- ScNb₂Rh₉ in P4/mmm, tetragonal: r²SCAN closest Nb–Rh contact distance 2.68 angstrom, minimum Rh–Rh interatomic distance 2.72 angstrom, closest Sc–Rh contact distance 2.74 angstrom
- Y2AgBi4 in P-4m2: r2SCAN+rVV10 closest Ag–Bi contact distance 2.78 angstrom, minimum Bi–Bi interatomic distance 3.20 angstrom, closest Y–Ag contact distance 3.23 angstrom